DFT results

[r²SCAN+rVV10 with HSE06 band edges] emplectite BiCuS2(001)/orthorhombic BaZnOS(010) heterointerface: valence band offset E_v(film) − E_v(substrate) = 1.02 eV, conduction band offset E_c(film) − E_c(substrate) = -1.15 eV